First-principles data

Compound  Symmetry  Theory  Result
Ti4CuGa5  P4/m, No. 83  r²SCAN  distance between the nearest titanium and copper atoms 2.69 Å; distance between the nearest titanium and gallium atoms 2.72 Å; distance between nearest gallium atoms 2.76 Å
CaSeO4  Cmcm, No. 63  r²SCAN  distance between the nearest selenium and oxygen atoms 1.64 Å; distance between the nearest calcium and oxygen atoms 2.34 Å
Sc2NiAg  P4/mmm, No. 123  r²SCAN  distance between the nearest scandium and silver atoms 2.85 Å; distance between the nearest scandium and nickel atoms 2.85 Å
ScF3  Pm-3m, No. 221  r²SCAN  distance between the nearest scandium and fluorine atoms 2.01 Å
TiV4Ga  Cmmm, No. 65  r²SCAN  distance between nearest vanadium atoms 2.54 Å; distance between the nearest titanium and vanadium atoms 2.71 Å; distance between the nearest vanadium and gallium atoms 2.72 Å
SrCa11  P6/mmm  r²SCAN  distance between nearest calcium atoms 3.66 Å; distance between nearest strontium atoms 3.85 Å
Sr19Ca  P4/mmm, No. 123  r²SCAN  distance between the nearest strontium and calcium atoms 4.20 Å; distance between nearest strontium atoms 4.20 Å
NaHgGaBr4  C2/m  r2SCAN+rVV10  distance between the nearest gallium and bromine atoms 2.29 Å; distance between the nearest sodium and bromine atoms 2.84 Å; distance between the nearest mercury and bromine atoms 3.38 Å
Ga4GeSb2Se  I-42m  r2SCAN+rVV10  distance between the nearest gallium and germanium atoms 2.45 Å; distance between the nearest gallium and selenium atoms 2.59 Å; distance between the nearest gallium and antimony atoms 2.61 Å
Rb2KMg2Cl7  I4/mmm  r2SCAN+rVV10  distance between the nearest magnesium and chlorine atoms 2.47 Å; distance between the nearest rubidium and chlorine atoms 3.24 Å; distance between the nearest potassium and chlorine atoms 3.45 Å
Na3Li3HgBr8  R-3m, No. 166  r2SCAN+rVV10  distance between the nearest lithium and bromine atoms 2.76 Å; distance between the nearest mercury and bromine atoms 2.82 Å; distance between the nearest sodium and bromine atoms 2.91 Å
Rb2PrSmSe4  P2/m  r2SCAN+rVV10  distance between the nearest samarium and selenium atoms 2.94 Å; distance between the nearest praseodymium and selenium atoms 2.99 Å; distance between the nearest rubidium and selenium atoms 3.41 Å
Li4NiGeO6  C2, No. 5  r2SCAN+U  distance between the nearest nickel and oxygen atoms 1.87 Å; distance between the nearest germanium and oxygen atoms 1.89 Å; distance between the nearest lithium and oxygen atoms 1.99 Å
LiSr6Ru2O12  C2/m, No. 12  r²SCAN  distance between the nearest ruthenium and oxygen atoms 1.85 Å; distance between the nearest lithium and oxygen atoms 1.97 Å; distance between the nearest strontium and oxygen atoms 2.35 Å
PdAg2Au3  Fddd  r²SCAN  distance between the nearest silver and gold atoms 2.87 Å; distance between nearest gold atoms 2.88 Å; distance between the nearest palladium and gold atoms 2.88 Å
FrAg4Cl7  Immm, No. 71  r2SCAN+rVV10  distance between the nearest silver and chlorine atoms 2.45 Å; distance between the nearest francium and chlorine atoms 3.63 Å